- Co$_{4}$Fe$_{3}$Ni (space group P$\bar{4}$m2): SevenNet-l3i5 (machine-learned potential) formation enthalpy -0.06 eV atom⁻¹
- La$_{5}$YSb$_{6}$ (space group C2/m): DFT-HSE06 (remark: doubtful: it includes the strain energy of another functional's geometry) formation enthalpy -1.50 eV atom⁻¹
- HfRhP (space group Pnma): DFT-r2SCAN lattice parameter a 6.451 Å, b lattice parameter 3.768 Å, lattice constant c 7.377 Å, calculated density 11.57 g/cm³, average nearest-neighbor distance 2.502 Å, shortest Rh nearest-neighbour distance 2.419 Å
- KScS$_{2}$ (space group P6$_{3}$/mmc): LAK (remark: doubtful: it includes the strain energy of another functional's geometry) formation enthalpy -2.07 eV atom⁻¹
- CrGa2 (space group P6/mmm): PBEsol+SOC density of states within about 0.2 eV of the Fermi energy 0.578 states/eV per atom, largest atomic spin magnetic moment 2.737 Bohr magnetons, largest orbital moment magnitude on any atom 0.009 Bohr magnetons
- C$_{4}$H$_{6}$N$_{2}$Te$_{2}$Ge (space group Pmmn): DD-r2SCANH calculated minimum direct energy gap 5.278 eV
- Na$_{4}$TeO$_{5}$ (space group I4): DSH calculated electronic band gap 5.96 eV
- Ge$_{3}$S$_{4}$Te$_{2}$ (space group P$\bar{3}$m1): mBEEF (remark: doubtful: it includes the strain energy of another functional's geometry) formation enthalpy -0.04 eV atom⁻¹